First-principles data

amorphous Ga-Zn mixed oxide with a molar Ga-to-Zn ratio of 1:1, O atom (bonded to 3 Ga; 2.77 Å from the defect) at an O vacancy holding two H (charge +2; as one H on metal and a hydroxyl; the missing O was bonded to 2 Ga and 1 Zn; nearest metals Ga at 1.9 Å, Ga at 1.9 Å, Ga at 3.5 Å, Zn at 3.8 Å and Ga at 3.8 Å) by HSE06 on r2SCAN geometries (remark: such values missed their lab check; a learned potential made the glass; includes a lasting rearrangement of the glass) → quadrupole coupling C_Q of ¹⁷O 4.50 MHz
amorphous In-Ga mixed oxide with a molar In-to-Ga ratio of 2:1, O atom (bonded to 2 In and 1 Ga at 1.82 to 2.25 Å), quenched sample no. 6, free of defects by DFT (r2SCAN) (remark: such values missed their lab check; a learned potential made the glass) → quadrupole coupling C_Q of ¹⁷O 5.31 MHz, field-gradient asymmetry η 0.85
amorphous InGaZnO_x (In/Ga/Zn molar ratio 1/2/1), O atom (bonded to 2 In, 1 Ga and 1 Zn; 2.87 Å from the defect) at interstitial H (charge -1; as H on metal; nearest metals Ga at 1.6 Å, Zn at 2.1 Å, In at 2.8 Å, Zn at 3.0 Å and Zn at 3.2 Å) by HSE06 on r2SCAN geometries (remark: such values missed their lab check; a learned potential made the glass; usually not the lowest form at this charge) → quadrupole coupling C_Q of ¹⁷O 2.93 MHz
amorphous InGaZnO_x (In/Ga/Zn molar ratio 1/4/1), O atom (bonded to 3 Ga; 2.52 Å from the defect) at interstitial H (charge -1; as H on metal; nearest metals Ga at 1.7 Å, Zn at 1.8 Å, Ga at 2.8 Å, Ga at 3.0 Å and Ga at 3.1 Å) by HSE06 on r2SCAN geometries (remark: such values missed their lab check; a learned potential made the glass; usually not the lowest form at this charge) → quadrupole coupling C_Q of ¹⁷O 5.81 MHz
amorphous In-Ga mixed oxide with a molar In-to-Ga ratio of 1:5, O atom (bonded to 1 In and 2 Ga at 1.84 to 2.18 Å), quenched sample no. 3, free of defects by DFT (r2SCAN) (remark: such values missed their lab check; a learned potential made the glass) → quadrupole coupling C_Q of ¹⁷O -5.58 MHz, field-gradient asymmetry η 0.86
amorphous In-Zn mixed oxide with a molar In-to-Zn ratio of 2:1, O atom (bonded to 2 In and 1 Zn; 3.01 Å from the defect) at an O vacancy (charge 0; the missing O was bonded to 3 In; nearest metals In at 1.6 Å, In at 2.0 Å, In at 2.4 Å, Zn at 3.1 Å and In at 3.5 Å) by LAK on r2SCAN geometries (remark: such values missed their lab check; a learned potential made the glass) → quadrupole coupling C_Q of ¹⁷O 4.00 MHz
amorphous Ga-Zn oxide (Ga:Zn = 2:1), O atom (bonded to 2 Ga and 1 Zn; 3.73 Å from the defect) at an O vacancy with one H 2.5 Å away (charge -1; as H on metal; the missing O was bonded to 2 Ga and 2 Zn; the metals nearest to the vacant site are Zn at 1.6 Å, Ga at 2.1 Å, Ga at 2.2 Å, Zn at 2.4 Å and Ga at 3.6 Å) by HSE06 on r2SCAN geometries (remark: such values missed their lab check; a learned potential made the glass; metals trap two of the electrons; the sign means little, as η is near 1) → quadrupole coupling C_Q of ¹⁷O -4.73 MHz
amorphous In-Ga mixed oxide with a molar In-to-Ga ratio of 1:2, O atom (bonded to 1 In and 2 Ga at 1.85 to 2.23 Å), quenched sample no. 7, free of defects by HSE06 on r2SCAN geometries (remark: such values missed their lab check; a learned potential made the glass) → quadrupole coupling C_Q of ¹⁷O -5.26 MHz
amorphous Ga-Zn mixed oxide with a molar Ga-to-Zn ratio of 5:1, O atom (bonded to 2 Ga and 1 Zn at 1.82 to 1.97 Å) (the lower in coupling of 2 such), quenched sample no. 4, free of defects by HSE06 on r2SCAN geometries (remark: such values missed their lab check; a learned potential made the glass) → quadrupole coupling C_Q of ¹⁷O 5.33 MHz
amorphous InGaZnO_x (In/Ga/Zn molar ratio 1/3/6), O atom (bonded to 2 In and 2 Zn at 1.97 to 2.37 Å), quenched sample no. 6, free of defects by HSE06 on r2SCAN geometries (remark: such values missed their lab check; a learned potential made the glass) → quadrupole coupling C_Q of ¹⁷O -1.82 MHz
amorphous In-Zn mixed oxide with a molar In-to-Zn ratio of 5:1, O atom (bonded to 4 In at 2.12 to 2.38 Å) (the higher in coupling of 2 such), quenched sample no. 7, free of defects by HSE06 on r2SCAN geometries (remark: such values missed their lab check; a learned potential made the glass) → quadrupole coupling C_Q of ¹⁷O -1.35 MHz
non-crystalline InGaZnO₄, O atom (bonded to 2 In, 1 Ga and 1 Zn; 3.03 Å from the defect) at an O vacancy (charge +2; the missing O was bonded to 2 Ga and 1 Zn; nearest metals Zn at 2.1 Å, Ga at 2.4 Å, Zn at 2.9 Å, Ga at 2.9 Å and In at 3.1 Å) by DFT (r2SCAN) (remark: such values missed their lab check; a learned potential made the glass) → quadrupole coupling C_Q of ¹⁷O -2.76 MHz, field-gradient asymmetry η 0.78
amorphous InGaZnO_x (In/Ga/Zn molar ratio 3/2/1), O atom (neighbours In at 2.04 Å (which has 5 O), In at 2.07 Å (5 O), In at 2.28 Å (7 O); 3.88 Å from the defect) at an O vacancy with one H 2.9 Å away (charge -1; as H on metal; the missing O was bonded to 1 In, 1 Ga and 2 Zn; the metals nearest to the vacant site are Ga at 1.7 Å, In at 1.9 Å, Zn at 2.2 Å, Zn at 2.3 Å and In at 3.6 Å) by HSE06 on r2SCAN geometries (remark: such values missed their lab check; a learned potential made the glass; it may ionize in a larger cell; metals trap two of the electrons, and in HSE06 such forms are almost never as stable as charge +1) → quadrupole coupling C_Q of ¹⁷O 6.08 MHz, field-gradient asymmetry η 0.45
amorphous Ga-Zn oxide (Ga:Zn = 1:5), O atom (bonded to 4 Zn; 3.07 Å from the defect) at an O vacancy holding two H (charge 0; as two H on metals; the missing O was bonded to 4 Zn; nearest metals Zn at 1.6 Å, Zn at 2.1 Å, Zn at 2.1 Å, Zn at 2.7 Å and Zn at 3.5 Å) by LAK on r2SCAN geometries (remark: such values missed their lab check; a learned potential made the glass; includes a lasting rearrangement of the glass) → quadrupole coupling C_Q of ¹⁷O -1.32 MHz
amorphous InGaZnO_x (In/Ga/Zn molar ratio 2/3/1), O atom (bonded to 2 In and 1 Ga at 1.86 to 2.15 Å), quenched sample no. 6, free of defects by HSE06 on r2SCAN geometries (remark: such values missed their lab check; a learned potential made the glass) → quadrupole coupling C_Q of ¹⁷O 4.91 MHz
amorphous In-Ga oxide (In:Ga = 3:1), O atom (bonded to 2 In and 2 Ga at 1.93 to 2.47 Å), defect-free, quenched sample 7 by HSE06 on r2SCAN geometries (remark: such values missed their lab check; a learned potential made the glass) → quadrupole coupling C_Q of ¹⁷O -2.47 MHz